First-principles data

Crystal & Case & Method & Theoretical band gap [eV] \\
\hline
LaYTe6 & isolated sheet, in-plane ε_xx = ε_yy = +3% & WC & 0.0 \\